Q: What does r2SCAN on r2SCAN+rVV10 geometries give for a C atom (in C2H6Al; bonded to 3 H and Al, and to Mo of the surface) of the adsorbed product of the step AlHMe2 → AlMe2* + H* on pristine molybdenum (110) substrate (coverage 0.89 per nm²) (remark: the product may have lower forms)?
A: The Bader charge of C (ground state) is -0.80 e, the Bader charge of C (with the core hole, counting its charge) is -1.40 e and the adsorbate's gain of Bader electrons with the core hole (which overstates the charge transfer) is 0.65.

Q: What does r2SCAN on r2SCAN+rVV10 geometries give for a surface N atom (bonded to H and 2 Si; donating an H bond to N; level with the adsorbate-free surface's top heavy atom) beside reacted acetylacetone (enol) (split into C5H7O2 (on Si) and H (on N)) on bare (10-10) β-Si3N4 (coverage 0.76 per nm²) (remark: other products may be lower)?
A: The Bader charge of N (ground state) is -2.01 e and the Bader charge of N (with the core hole, counting its charge) is -1.57 e.

Q: What does r2SCAN give for a vacancy–S defect pair (VO–SO) in monoclinic hafnium dioxide in P2_1/c, no. 14 (on the O site with 3 Hf neighbours at a mean 2.08 Å and the O site with 3 Hf neighbours at a mean 2.08 Å, net spin 0 μB at charge 0 and 1 μB at charge -1, in a metastable form at charge 0) (remark: one charge is never the lowest (negative U); such energies were too low in their lab check)?
A: The vertical photoionization energy (electron release from charge -1) is 0.88 eV.

Q: What does RPBE on r2SCAN geometries give for Au substituting for Ta in amorphous Ta4N (mean over sites) (remark: not checked against measurements; a learned potential made the glass)?
A: The substitution energy (against bulk Au and bulk Ta) is 0.93 eV.

Task: estimate the r2SCAN result for an H atom (neighbours Ga at 1.72 Å (which has 4 O), In at 1.90 Å (4 O); nearest O at 2.52 and 2.53 Å) at interstitial H (charge -1; as H on metal; nearest metals Ga at 1.7 Å, In at 1.9 Å, In at 2.9 Å, In at 3.2 Å and Ga at 3.6 Å) in amorphous In-Ga oxide (In:Ga = 2:1) (remark: such values missed their lab check, which had only other elements; a learned potential made the glass; usually not the lowest form at this charge).
Answer: quadrupole coupling C_Q of ²H 0.063 MHz and field-gradient asymmetry η 0.28

Task: estimate the r2SCAN result for O diffusion along the Σ5 (001) twist grain boundary in bcc W (remark: this method missed its lab check).
Answer: activation energy including any defect formation (along [310]) 1.02 eV, activation energy including any defect formation (along [-130]) 1.02 eV, activation energy in the easiest direction minus the bulk's 0.85 eV and activation energy in the easiest direction minus the bulk's, plus the segregation energy -2.47 eV

Task: estimate the r2SCAN result for oxygen vacancy (V_O) close to the interface between amorphous HfO2 and amorphous SiO2 (model 2) (5.3 Å into the amorphous SiO2 from interface 1, total charge 0, reaction: Si-Si + HF → Si-F + H-Si) (remark: one path at one site in one model; only H's modes are counted; not checked against measurements).
Answer: zero-point correction to the forward barrier (with hydrogen) -0.117 eV, zero-point correction to the forward barrier (with deuterium) -0.083 eV, zero-point correction to the reverse barrier (with hydrogen) -0.072 eV, zero-point correction to the reverse barrier (with deuterium) -0.051 eV, zero-point correction to the reaction energy (with hydrogen) -0.045 eV and zero-point correction to the reaction energy (with deuterium) -0.032 eV

Task: estimate the ωB97M-V/SMD//B3LYP-D4 result for the aqueous cleavage of the Si-Si bond of Si(OH)3-SiH2PH2 (a cluster model of phosphorus-doped silicon) by water (3 further explicit waters, in pure water, associative path) (remark: this method missed its lab check; in ωB97M-V/SMD it lies below a neighboring minimum, so is no barrier from that side).
Answer: Gibbs energy of the first transition state relative to the separated reactants (Si-O forms, 25 °C) 53.7 kJ/mol and Gibbs energy of the third transition state relative to the separated reactants (2 H transfers, 25 °C) 65.4 kJ/mol

Q: What does r2SCAN+rVV10//rev-vdW-DF2 give for the reaction cyclo[CH(SiI2)CHCHCHCH]* → cyclo[CH(SiI)CHCHCHCH]* + I* on Si/Ti-terminated C54-TiSi2(131) (axes a < b < c) (remark: not checked against measurements)?
A: The reaction energy (each species adsorbed separately) is -0.67 eV.

Q: What does PBE0-D3(BJ) on r2SCAN+rVV10 geometries give for the reaction Si-O + NH3 → Si-NH2 + H-O of one molecule with one Si-O bond in amorphous Y2Si2O7 network (at one 1.65 Å bond picked for a low product, with the attacked Si bonded to 4 O, and the leaving O to 1 Si and 2 Y at angles of 92° and 122° to the bond) (remark: barely checked against measurements; a learned potential made the glass; other bonds change too; probably about 0.2 eV too low, to judge by coupled cluster on molecules; the search is unsure in glasses with a metal; includes the molecule's move from another atom, where it may react more easily)?
A: The activation barrier (from the molecule's lowest state beside the bond) is 1.00 eV.

Task: estimate the transition-state theory on HSE06-D3(BJ)//r2SCAN+rVV10 result for the reaction O-H* + BCl3 → O-BCl2* + HCl (first ligand exchange) on α-cristobalite SiO2(101) with single silanols (one OH per surface Si) at 4.9 per nm² (1.63 nm² cell) (remark: r2SCAN+rVV10 missed its lab check on barriers; a lower path may exist; other bonds change too).
Answer: log10 of the rate constant of crossing the barrier in s⁻¹ (from the adsorbed state, 300 °C) 8.9 and log10 of the rate constant of crossing the barrier in s⁻¹ (from the adsorbed state, 400 °C) 9.4

Task: estimate the transition-state theory on r2SCAN+rVV10 result for the reaction H2(g) + Cl* → H* + HCl(g) (exchange with a surface group; the molecule's H atom bonds to the surface group's Cl atom, and the rest of the molecule stays on the surface) at a surface In atom on otherwise bare InN(10-10) (a neighbouring N bears H, 1.61 nm² cell) (remark: not checked against measurements; the products lie above the transition state; the saddle may be that of another motion).
Answer: log10 of the rate of crossing the barrier in s⁻¹ (from the gas at 1 Torr, per free site, 400 °C) -4.2, log10 of the rate of crossing the barrier in s⁻¹ (from the gas at 1 Torr, per free site, 550 °C) -2.8 and log10 of the rate of crossing the barrier in s⁻¹ (from the gas at 1 Torr, per free site, 700 °C) -1.8